First-principles data

| compound | case | method | result |
|---|---|---|---|
| otherwise H-covered Si(001) with a (2×1) reconstruction | reaction Si2Cl6(g) → Si2Cl5* + Cl* (dissociative adsorption) at neighbouring atoms of two dimers in one row (bare Si and bare Si), lateral cell area of 2.36 nm² | r²SCAN+rVV10 | length of the new Si-Si bond in the product 2.35 Å; length of the new Cl-Si bond in the product 2.08 Å |
| 2×1 reconstructed (001) surface of 3C-SiC covered with H | reaction SiH4(g) + H* → SiH3* + H2(g) (exchange with a surface group; the molecule's Si atom gives one of its own H atoms to the leaving group, and takes the surface's) at a surface Si atom, lateral cell area of 1.52 nm² | r²SCAN+rVV10 | length of the new Si-Si bond in the product 2.34 Å; length of the new Si-H bond in the product 1.49 Å |